Calculated properties

r2SCAN+rVV10 run on La3Mg7In4 [C2/m] finished: modulus of rigidity = 31 GPa, Young modulus = 76 GPa